Within r2SCAN with HSE06 band edges, interstitial Fe in PZT 50/50 (Pb$_{2}$ZrTiO$_{6}$) (space group R3m) (remark: a lower state may be missing; a further charge may be stable) is found to have a highest stable charge of 5 e and a lowest stable charge of 0.00 e. Within hybrid DFT (HSE06), interstitial Pd in ZnMgSe$_{2}$ (space group P-4m2) (chemically ordered alloy) (remark: a lower state may be missing; a further charge may be stable; a charge may not be stable; this method missed its lab check) is found to have a highest stable charge of 2 e.